cubic Ti₃Ga₂N (space group P4₁32), (001) face, t_film = 5.1 Å by r2SCAN => avg. NN distance rNN 2.171 Å, z_max − z_min of the slab's atomic positions 4.438 Å, closest atom–atom distance 1.876 Å